Calculated properties

## monoclinic FeIn7V8O28 (C2)
r²SCAN+U results
highest magnetic moment on any atom: 3.99 Bohr magnetons
saturation magnetic polarisation Js: 0.26 T

## orthorhombic ordered Ga0.5Al0.5O (Ima2), (112) slab
r2SCAN meta-GGA results
γ_surf: 0.71 J m⁻²